DFT results

α-cristobalite SiO$_{2}$(101) slab bearing 4.9 single silanols (≡Si-OH) per square nanometer of surface, band of the N-C stretch of CH3 bonded to N (mixed with the torsion of OH bonded to Si; C-C stretch of CH3 bonded to C; the lower in wavenumber of 2 such; one mode per cell) at the reacting site after the step O-H* + Hf(NEtMe)4 → O-Hf(NEtMe)3* + HNEtMe, simulation cell of 1.6 nm² | r2SCAN+rVV10 (remark: the product may have lower forms) | mean length of the bonds involved in the stretch 1.462 Å | longitudinal Cartesian force constant between the bonded atoms 19.1 eV/Å² | proportion of the band due to the named motion 23 %